First-principles data

| formula | space group | case | functional | remark | result |
|---|---|---|---|---|---|
| SiO2-capped Si0.75Ge0.25(001) pseudomorphically strained to silicon | - | Si atom (bonded to 1 H at 1.61 Å, 3 Si at 2.34 to 2.36 Å and 1 Ge at 2.61 Å; bonded to the added H; 4.4 Å into the Si0.75Ge0.25 from the interface) at interstitial H (charge -1; 3.4 Å into the Si0.75Ge0.25 from the interface) in a stack | r2SCAN ΔSCF on HSE06 geometries | atoms' shifts narrowly missed their lab check; one small model of the interface; the alloy is an ordered stand-in; the frozen core made Si's shifts 12% too large in test molecules | core-level Si 2p binding-energy shift (relative to the same atom without the defect) -0.51 eV |
| monoclinic (P21/c) Hf0.5Zr0.5O2 with N on 1.56% of the anion sites and F on 1.56% of the anion sites | - | stress-free, one quasi-random Hf16Zr16O62NF cell | r2SCAN+rVV10 | - | mean static permittivity (at fixed strain) 18.3; lowest principal static permittivity (at fixed strain) 15.2; middle principal static permittivity (at fixed strain) 19.2; highest principal static permittivity (at fixed strain) 20.6 |
| gaseous (diethylamino)trimethylsilane (SiMe3(NEt2)) | - | N atom (bonded to 2 C and Si), isolated molecule | PBEsol ΔSCF on r2SCAN+rVV10 geometries | - | core-level N 1s binding energy (from the vacuum level, calibrated to one measured line) 403.54 eV; core-level N 1s binding-energy shift (relative to N bonded to 3 H in gaseous NH3) -1.97 eV |
| amorphous phase of In-Ga-Zn-O with 10:1:1 cation stoichiometry | - | O atom (neighbours In at 2.11 Å (which has 6 O), In at 2.12 Å (4 O), In at 2.20 Å (5 O), In at 2.20 Å (6 O); 2.68 Å from the defect) at an O vacancy holding one H (charge +1; as H on metal; the missing O was bonded to 4 In; nearest metals In at 2.2 Å, In at 2.2 Å, In at 2.3 Å, In at 2.3 Å and In at 3.4 Å) | HSE06 ΔSCF on r2SCAN geometries | not checked against measurements; a learned potential made the glass; without the cell's charged background, about 0.2 eV higher per unit of positive charge | core-level O 1s binding-energy shift (relative to its element's mean in the defect-free film) 0.21 eV |
| aluminum arsenide (AlAs) | - | Co replacing Al (CoAl), in its lowest form at each charge | r2SCAN meta-GGA | not checked against measurements | lowest principal value of the elastic dipole (positive if it expands the crystal) (charge 0) -5.4 eV; middle principal value of the elastic dipole (positive if it expands the crystal) (charge 0) -0.6 eV; highest principal value of the elastic dipole (positive if it expands the crystal) (charge 0) -0.6 eV |
| a-InGaZnO4 (cooling rate 270 K/ps) | - | O atom (bonded to 2 In and 2 Zn; to 3 In and 1 Zn without the defect; 3.44 Å from the defect) at interstitial H (charge +1; as a hydroxyl; nearest metals Zn at 2.6 Å, Zn at 2.6 Å, Zn at 2.7 Å, In at 2.9 Å and Ga at 3.1 Å) | LAK on r2SCAN geometries | such values missed their lab check; a learned potential made the glass | quadrupole coupling C_Q of ¹⁷O -1.73 MHz |
| amorphous In-Ga-Zn oxide (In:Ga:Zn = 4:2:3) | - | O atom (bonded to 2 In and 2 Zn; 3.04 Å from the defect) at an O vacancy holding one H (charge +1; as H on metal; the missing O was bonded to 3 In and 1 Zn; nearest metals In at 2.1 Å, In at 2.3 Å, Zn at 2.4 Å, In at 2.7 Å and Zn at 3.1 Å) | HSE06 on r2SCAN geometries | such values missed their lab check; a learned potential made the glass | quadrupole coupling C_Q of ¹⁷O 2.60 MHz |
| diamond cubic Si | Fd-3m | interstitial Y, charge +1, spin 1, about C3v symmetry, nucleus: Y with 10 Si at 2.56 to 2.87 Å, part of the defect and with the most spin | r2SCAN on HSE06 geometries | hardly checked against measurements for such a metal; the ground state is unsure; the orbital term is left out, and may be large; the isotropic part lacks core polarization | isotropic ⁸⁹Y hyperfine coupling a -1.26 MHz; axial ⁸⁹Y hyperfine coupling b (A∥ = a + 2b) 0.49 MHz |